1. CsKLi2Cd2O4 (Cm, No. 8): vdW-DF-C09 (remark: doubtful) harmonic mean of the directional hole effective masses 2.133 mₑ
2. KPbF2Br (Cmcm, No. 63): SCAN+rVV10 (remark: doubtful) harmonic mean of the directional hole effective masses 2.253 mₑ
3. CsRhSeS (R3m, No. 160): DFT-PBEsol (remark: doubtful) harmonic mean of the directional hole effective masses 0.912 mₑ
4. Ga4Se3Te3 (Cm): DFT-r2SCAN (remark: doubtful) harmonic mean of the directional hole effective masses 0.895 mₑ
5. RbMgSbBr6 (P312, No. 149): r2SCAN+D3(BJ) (remark: doubtful) harmonic mean of the directional hole effective masses 6.418 mₑ
6. Cd2Si2Sb3As (C2): GLLB-SC harmonic mean of the directional hole effective masses 0.090 mₑ
7. NH4At (P-43m, No. 215): SG4 harmonic mean of the directional hole effective masses 0.778 mₑ
8. Y3BiC6N12 (R3, No. 146): DFT-PBEsol harmonic mean of the directional hole effective masses 3.095 mₑ, alloy formation enthalpy from the R-3c parent compounds Y2C3N6 and Bi2C3N6 -0.303 meV/atom
9. LaInZnSe3 (P21/m): DFT-HSE06 harmonic mean of the directional hole effective masses 0.388 mₑ, Hill shear modulus 13.78 GPa, isotropic Young's modulus in the Voigt–Reuss–Hill (VRH) scheme 33.65 GPa, Poisson's ratio νH in the Hill approximation 0.221, polycrystalline longitudinal sound velocity 2.788 km s⁻¹, polycrystalline shear wave velocity 1.669 km s⁻¹
10. InAl2P2As (Cm, No. 8): DFT-r2SCAN harmonic mean of the directional hole effective masses 0.309 mₑ
11. BiSO (I4/mmm, No. 139): r2SCAN+D3(BJ)-ATM (remark: doubtful) harmonic mean of the directional hole effective masses 0.315 mₑ
12. Mg3Se2S (Pm): MS1 harmonic mean of the directional hole effective masses 0.727 mₑ, alloy formation enthalpy from the R3m parent compounds MgSe and MgS 6.909 meV/atom
13. SrBiSe2F (P4/nmm, No. 129): rVV10 harmonic mean of the directional hole effective masses 0.308 mₑ
14. CsKZn2SbP (C2/m, No. 12): DFT-r2SCAN harmonic mean of the directional hole effective masses 0.156 mₑ, alloy formation enthalpy from the P-3m1 parent compounds CsKZn2Sb2 and CsKZn2P2 21.64 meV/atom
15. Sr3CaGe2S8 (C2, No. 5): DFT-r2SCAN harmonic mean of the directional hole effective masses 0.905 mₑ, alloy formation enthalpy from the Fddd parent compounds Ca2GeS4 and Sr2GeS4 2.630 meV/atom
16. WMoTe4 (Cmm2), sheet, 1 layer: DFT-r2SCAN harmonic mean of the directional hole effective masses 0.497 mₑ
17. Li2MgSnSe4 (Pc): DFT-PBEsol harmonic mean of the directional hole effective masses 0.554 mₑ
18. Mo3Te2Se4 (Cm, No. 8): TPSS harmonic mean of the directional hole effective masses 1.093 mₑ
19. LiCu3Cl4 (I-42m, No. 121): DFT-PBEsol harmonic mean of the directional hole effective masses 1.281 mₑ, median photon energy hν for optical transitions 7.617 eV
20. Cs2CaI4 (I4/mmm, No. 139): DFT-PBEsol harmonic mean of the directional hole effective masses 1.641 mₑ, Hill shear modulus 5.10 GPa, isotropic Young's modulus in the Voigt–Reuss–Hill (VRH) scheme 13.49 GPa, second-order elastic constant C11 28.69 GPa, second-order elastic constant C12 3.21 GPa
21. Cs2RbAg3As2 (R-3m): DFT-PBEsol harmonic mean of the directional hole effective masses 0.950 mₑ, Hill shear modulus 6.40 GPa, isotropic Young's modulus in the Voigt–Reuss–Hill (VRH) scheme 17.50 GPa, second-order elastic constant C11 33.57 GPa, second-order elastic constant C12 12.05 GPa, second-order elastic constant C13 16.51 GPa
22. CdZn4Se4Te (Imm2, No. 44): DFT-PBEsol (remark: doubtful) harmonic mean of the directional hole effective masses 0.531 mₑ
23. Li2SrCaMg2Si2N6 (C2): r2SCAN-L harmonic mean of the directional hole effective masses 1.540 mₑ
24. AgAuCl4 (C2/c), sheet, 2 layers: optB88-vdW (remark: doubtful) harmonic mean of the directional hole effective masses 1.582 mₑ